trigonal GaInPAs in P3m1 by DFT (LDA) → theoretical band gap 0.23 eV
hexagonal NbYN2S in P-6m2, -0.5% uniaxial strain parallel to [0001] by PBE0@PBE → theoretical smallest direct gap 2.145 eV
GeSc2Se4, isolated sheet, biaxial in-plane strain ε = -0.75% by r2SCAN+rVV10 (remark: doubtful) → electron affinity 5.00 eV
tetragonal Be2LiSiGe in P4/nmm, -1% biaxial strain parallel to (001) by DFT (PBE) → energy relative to the unstrained cell 1.319 meV/atom, mean in-plane stress, positive in tension -1.687 GPa
orthorhombic PbFe3SeO8 in Fdd2 by DFT (r2SCAN) → magnetic moment 0.31 μB/atom
orthorhombic Cs2O (cesium oxide) in Pnma by DFT (r2SCAN) (remark: doubtful) → mean distance to the nearest neighbour 2.721 Å, lattice constant a 6.975 Å, shortest distance from Cs to another atom 2.702 Å
monoclinic Ge2Bi2Te5 in Cm, +1% biaxial strain parallel to (100) by PBE0@PBE (remark: doubtful: the step to a band edge, which was taken from another method's bands, may not hold here) → theoretical smallest direct gap 1.275 eV
InGaAl2P4 in Pm by HSE06@PBE → theoretical band gap 2.25 eV
tetragonal La-Ag-Mg-Cd compound La2Ag4MgCd in P4/mmm by DFT (PBEsol) → density of states within about 0.2 eV of the Fermi level 0.921 states/eV per atom
TaMo3C4 in Pm-3m by DFT (PBEsol) → theoretical band gap 0.00 eV
tetragonal chromium ruthenium iridium nitride (Cr6RuIrN2) in P4/mmm by SevenNet-l3i5 (machine-learned potential) → volume 11.2 Å³/atom
monoclinic lead gallium oxide (PbGa2O4) in Cc, biaxially strained by +1.5% in the (001) plane, cell otherwise fixed by GLLB-SC (remark: doubtful) → hole mass (harmonic mean over directions) 2.537 m_e